* monoclinic ZrO2 [P21/c], Hf on Zr's site next to Mg on Zr's site, charge -1, spin 1/2, about C1 symmetry, nucleus: O with 2 Zr at 1.99 to 2.02 Å and 1 Mg at 2.14 Å, 2.77 Å from the atom with the most spin: HSE06 hybrid DFT (remark: this charge is never the stable one) net p spin on the atom (in its PAW sphere) 0.020 electrons